DFT results

Q: What does rVV10 give for In2S2BrI in Pmm2?
A: The computed smallest direct gap is 1.274 eV.

Task: estimate the DFT (r2SCAN) result for cubic Ca<sub>2</sub>PdRh in Fm-3m, No. 225.
Answer: volume 20 Å³/atom